Simulation summary

the Bethe-Salpeter equation (on r²SCAN's bands) gives PbPdF6 (space group R-3m) a Bethe-Salpeter binding energy Eb of the first singlet exciton of 2.526 eV, an energy of the first bright exciton relative to the lowest singlet exciton of 1869 meV, a total oscillator strength f_tot of the first bright exciton of 0.43 per nm³ and a singlet–triplet energy gap ΔEST of 496.5 meV.

the Bethe-Salpeter equation (on r²SCAN's bands) predicts that BiBr3 (space group R-3) has a Bethe-Salpeter binding energy Eb of the first singlet exciton of 0.453 eV and a singlet–triplet energy gap ΔEST of 299.2 meV.

the Bethe-Salpeter equation (on r²SCAN's bands) gives Ca(OH)F (space group P2_1/m) (gap: G0W0) a Bethe-Salpeter binding energy Eb of the first singlet exciton of 1.233 eV, an energy of the first bright exciton relative to the lowest singlet exciton of 0.000 meV, an energy difference ΔE between the first non-dark singlet state and the lowest singlet state of 0.000 meV, a total oscillator strength f_tot of the first bright exciton of 2.12 per nm³, a first bright exciton's oscillator strength in its most strongly absorbed polarisation of 6.3 per nm³ and a singlet–triplet energy gap ΔEST of 196.1 meV.

the Bethe-Salpeter equation (on r²SCAN's bands) predicts that CsBH4 (space group P4/nmm) has a Bethe-Salpeter binding energy Eb of the first singlet exciton of 1.269 eV, an energy of the first bright exciton relative to the lowest singlet exciton of 212 meV and a total oscillator strength f_tot of the first bright exciton of 20.35 per nm³.

the Bethe-Salpeter equation (on r²SCAN's bands) predicts that benitoite-type BaZrSi3O9 (gap: G0W0) has a Bethe-Salpeter binding energy Eb of the first singlet exciton of 1.469 eV, an energy of the first bright exciton relative to the lowest singlet exciton of 21 meV, an energy difference ΔE between the first non-dark singlet state and the lowest singlet state of 21 meV, a total oscillator strength f_tot of the first bright exciton of 0.71 per nm³, a first bright exciton's oscillator strength in its most strongly absorbed polarisation of 2.1 per nm³ and a singlet–triplet energy gap ΔEST of 226.2 meV.

the Bethe-Salpeter equation (on r²SCAN's bands) gives YInSiO5 (space group C2/c) (gap: G0W0) a Bethe-Salpeter binding energy Eb of the first singlet exciton of 0.454 eV, an energy of the first bright exciton relative to the lowest singlet exciton of 0.000 meV, an energy difference ΔE between the first non-dark singlet state and the lowest singlet state of 0.000 meV, a total oscillator strength f_tot of the first bright exciton of 0.27 per nm³, a first bright exciton's oscillator strength in its most strongly absorbed polarisation of 0.8 per nm³ and a singlet–triplet energy gap ΔEST of 183.0 meV.

the Bethe-Salpeter equation (on r²SCAN's bands) predicts that rhombohedral NaNbO3 (space group R3c) (gap: G0W0) has a Bethe-Salpeter binding energy Eb of the first singlet exciton of 0.662 eV, an energy difference ΔE between the first non-dark singlet state and the lowest singlet state of 196 meV and a singlet–triplet energy gap ΔEST of 155.2 meV.

the Bethe-Salpeter equation (on r²SCAN's bands) gives B1 TlCl a Bethe-Salpeter binding energy Eb of the first singlet exciton of 0.196 eV and an energy of the first bright exciton relative to the lowest singlet exciton of 0.000 meV. Experimentally, TlCl (Pm-3m) has an exciton binding energy of 11 meV.

the Bethe-Salpeter equation (on r²SCAN's bands) predicts that CrO3 (space group P3_121) has a Bethe-Salpeter binding energy Eb of the first singlet exciton of 1.530 eV and a singlet–triplet energy gap ΔEST of 493.2 meV.

the Bethe-Salpeter equation (on r²SCAN's bands) gives KLiO (space group Cmce) a Bethe-Salpeter binding energy Eb of the first singlet exciton of 0.744 eV, an energy of the first bright exciton relative to the lowest singlet exciton of 0.000 meV, an energy difference ΔE between the first non-dark singlet state and the lowest singlet state of 0.000 meV, a total oscillator strength f_tot of the first bright exciton of 0.57 per nm³, a first bright exciton's oscillator strength in its most strongly absorbed polarisation of 1.7 per nm³ and a singlet–triplet energy gap ΔEST of 74.2 meV.

the Bethe-Salpeter equation (on r²SCAN's bands) gives Rb6OSe2 (space group P-3m1) a Bethe-Salpeter binding energy Eb of the first singlet exciton of 0.574 eV, an energy of the first bright exciton relative to the lowest singlet exciton of 0.000 meV, a total oscillator strength f_tot of the first bright exciton of 0.24 per nm³ and a first bright exciton's oscillator strength in its most strongly absorbed polarisation of 0.4 per nm³.

the Bethe-Salpeter equation (on r²SCAN's bands) gives Y2O2Se (space group P-3m1) a Bethe-Salpeter binding energy Eb of the first singlet exciton of 0.219 eV.

the Bethe-Salpeter equation (on r²SCAN's bands) predicts that LiInS2 (space group Cmmm) has a Bethe-Salpeter binding energy Eb of the first singlet exciton of 0.195 eV and an energy difference ΔE between the first non-dark singlet state and the lowest singlet state of 0.000 meV.

the Bethe-Salpeter equation (on r²SCAN's bands) predicts that rhombohedral YOF (space group R-3m) has a Bethe-Salpeter binding energy Eb of the first singlet exciton of 1.252 eV, an energy of the first bright exciton relative to the lowest singlet exciton of 329 meV, a total oscillator strength f_tot of the first bright exciton of 0.17 per nm³ and a singlet–triplet energy gap ΔEST of 86.3 meV.

the Bethe-Salpeter equation (on r²SCAN's bands) predicts that ZnSeO3 (space group Pnma) has a Bethe-Salpeter binding energy Eb of the first singlet exciton of 0.639 eV, an energy of the first bright exciton relative to the lowest singlet exciton of 103 meV, an energy difference ΔE between the first non-dark singlet state and the lowest singlet state of 103 meV, a total oscillator strength f_tot of the first bright exciton of 0.25 per nm³, a first bright exciton's oscillator strength in its most strongly absorbed polarisation of 0.8 per nm³ and a singlet–triplet energy gap ΔEST of 501.5 meV.

the Bethe-Salpeter equation (on r²SCAN's bands) predicts that HfP2S7 (space group C2) has a Bethe-Salpeter binding energy Eb of the first singlet exciton of 0.502 eV, an energy of the first bright exciton relative to the lowest singlet exciton of 0.000 meV, a total oscillator strength f_tot of the first bright exciton of 0.19 per nm³, a first bright exciton's oscillator strength in its most strongly absorbed polarisation of 0.6 per nm³ and a singlet–triplet energy gap ΔEST of 76.7 meV.

the Bethe-Salpeter equation (on r²SCAN's bands) gives BiTaOF6 (space group Pnma) (gap: HSE06) a Bethe-Salpeter binding energy Eb of the first singlet exciton of 1.944 eV, an energy of the first bright exciton relative to the lowest singlet exciton of 0.000 meV, an energy difference ΔE between the first non-dark singlet state and the lowest singlet state of 0.000 meV, a total oscillator strength f_tot of the first bright exciton of 2.14 per nm³, a first bright exciton's oscillator strength in its most strongly absorbed polarisation of 6.4 per nm³ and a singlet–triplet energy gap ΔEST of 188.4 meV.

the Bethe-Salpeter equation (on r²SCAN's bands) gives CsBa2AsH2 (space group P-3m1) a Bethe-Salpeter binding energy Eb of the first singlet exciton of 0.352 eV, an energy of the first bright exciton relative to the lowest singlet exciton of 0.000 meV, a total oscillator strength f_tot of the first bright exciton of 0.41 per nm³ and a singlet–triplet energy gap ΔEST of 100.5 meV.

the Bethe-Salpeter equation (on r²SCAN's bands) gives RbTl2F3 (space group P4/mmm) a Bethe-Salpeter binding energy Eb of the first singlet exciton of 0.459 eV, an energy of the first bright exciton relative to the lowest singlet exciton of 0.000 meV, a total oscillator strength f_tot of the first bright exciton of 2.96 per nm³ and a first bright exciton's oscillator strength in its most strongly absorbed polarisation of 4.4 per nm³.

the Bethe-Salpeter equation (on r²SCAN's bands) gives CsAsSe2 (space group Cm) a Bethe-Salpeter binding energy Eb of the first singlet exciton of 1.311 eV, an energy of the first bright exciton relative to the lowest singlet exciton of 623 meV, a total oscillator strength f_tot of the first bright exciton of 0.45 per nm³, a first bright exciton's oscillator strength in its most strongly absorbed polarisation of 1.4 per nm³ and a singlet–triplet energy gap ΔEST of 477.1 meV.

the Bethe-Salpeter equation (on r²SCAN's bands) predicts that SiHCl (space group P21/m) has a Bethe-Salpeter binding energy Eb of the first singlet exciton of 1.055 eV, an energy of the first bright exciton relative to the lowest singlet exciton of 0.000 meV, a total oscillator strength f_tot of the first bright exciton of 2.52 per nm³ and a singlet–triplet energy gap ΔEST of 267.6 meV.

the Bethe-Salpeter equation (on r²SCAN's bands) gives beta-NaBH4 (space group P4_2/nmc) (gap: G0W0) a Bethe-Salpeter binding energy Eb of the first singlet exciton of 1.370 eV, an energy of the first bright exciton relative to the lowest singlet exciton of 232 meV, an energy difference ΔE between the first non-dark singlet state and the lowest singlet state of 232 meV, a total oscillator strength f_tot of the first bright exciton of 13.82 per nm³, a first bright exciton's oscillator strength in its most strongly absorbed polarisation of 20.7 per nm³ and a singlet–triplet energy gap ΔEST of 432.7 meV.

the Bethe-Salpeter equation (on r²SCAN's bands) gives B-Ta2O5 (space group C2/c) a Bethe-Salpeter binding energy Eb of the first singlet exciton of 0.645 eV, an energy of the first bright exciton relative to the lowest singlet exciton of 0.000 meV, an energy difference ΔE between the first non-dark singlet state and the lowest singlet state of 0.000 meV, a total oscillator strength f_tot of the first bright exciton of 0.19 per nm³, a first bright exciton's oscillator strength in its most strongly absorbed polarisation of 0.6 per nm³ and a singlet–triplet energy gap ΔEST of 97.5 meV.

the Bethe-Salpeter equation (on r²SCAN's bands) gives dolomite-type BaTi(BO3)2 a Bethe-Salpeter binding energy Eb of the first singlet exciton of 1.200 eV, an energy of the first bright exciton relative to the lowest singlet exciton of 414 meV, a total oscillator strength f_tot of the first bright exciton of 0.27 per nm³, a first bright exciton's oscillator strength in its most strongly absorbed polarisation of 0.4 per nm³ and a singlet–triplet energy gap ΔEST of 63.1 meV.

the Bethe-Salpeter equation (on r²SCAN's bands) predicts that bertrandite Be4Si2O7(OH)2 (gap: G0W0) has a Bethe-Salpeter binding energy Eb of the first singlet exciton of 0.990 eV, an energy of the first bright exciton relative to the lowest singlet exciton of 0.000 meV, an energy difference ΔE between the first non-dark singlet state and the lowest singlet state of 0.000 meV and a singlet–triplet energy gap ΔEST of 293.8 meV.

the Bethe-Salpeter equation (on r²SCAN's bands) gives Li2SeCl6 (space group P-31m) a Bethe-Salpeter binding energy Eb of the first singlet exciton of 0.922 eV, an energy of the first bright exciton relative to the lowest singlet exciton of 0.000 meV and a singlet–triplet energy gap ΔEST of 1063.3 meV.

the Bethe-Salpeter equation (on r²SCAN's bands) gives Sb3O5F3 (space group P1) a Bethe-Salpeter binding energy Eb of the first singlet exciton of 0.879 eV, an energy of the first bright exciton relative to the lowest singlet exciton of 0.000 meV, a total oscillator strength f_tot of the first bright exciton of 0.13 per nm³ and a singlet–triplet energy gap ΔEST of 182.3 meV.

the Bethe-Salpeter equation (on r²SCAN's bands) predicts that K4OBr2 (space group C2/m) has a Bethe-Salpeter binding energy Eb of the first singlet exciton of 0.798 eV, an energy of the first bright exciton relative to the lowest singlet exciton of 0.000 meV, a total oscillator strength f_tot of the first bright exciton of 0.21 per nm³, a first bright exciton's oscillator strength in its most strongly absorbed polarisation of 0.6 per nm³ and a singlet–triplet energy gap ΔEST of 62.8 meV.

the Bethe-Salpeter equation (on r²SCAN's bands) gives K2Si2O5 (space group P6_3) (gap: G0W0) a Bethe-Salpeter binding energy Eb of the first singlet exciton of 1.230 eV, an energy of the first bright exciton relative to the lowest singlet exciton of 3 meV, an energy difference ΔE between the first non-dark singlet state and the lowest singlet state of 3 meV, a total oscillator strength f_tot of the first bright exciton of 0.93 per nm³, a first bright exciton's oscillator strength in its most strongly absorbed polarisation of 1.4 per nm³ and a singlet–triplet energy gap ΔEST of 155.8 meV.

the Bethe-Salpeter equation (on r²SCAN's bands) gives Ba2TiSiO6 (space group Cm) a Bethe-Salpeter binding energy Eb of the first singlet exciton of 1.659 eV, an energy of the first bright exciton relative to the lowest singlet exciton of 379 meV, a total oscillator strength f_tot of the first bright exciton of 0.24 per nm³ and a singlet–triplet energy gap ΔEST of 198.5 meV.

the Bethe-Salpeter equation (on r²SCAN's bands) gives CuGe2O3(PO4) (space group R3) a Bethe-Salpeter binding energy Eb of the first singlet exciton of 0.675 eV, an energy of the first bright exciton relative to the lowest singlet exciton of 0.000 meV and a total oscillator strength f_tot of the first bright exciton of 0.16 per nm³.

the Bethe-Salpeter equation (on r²SCAN's bands) gives Cs2HgTiCl6 (space group Fm-3m) a Bethe-Salpeter binding energy Eb of the first singlet exciton of 0.484 eV and a singlet–triplet energy gap ΔEST of 39.5 meV.